Crystal & Symmetry & System & Method & DOS near E_F (about ±0.2 eV) [states/eV per atom] & Near-E_F spin polarization [%] & Highest spin magnetic moment among all atomic sites [μB] \\
\hline
FeNiB & Ima2 & (010) surface, 5.0 Å film & GGA-PBEsol & 0.896 & -53.08 & 2.608 \\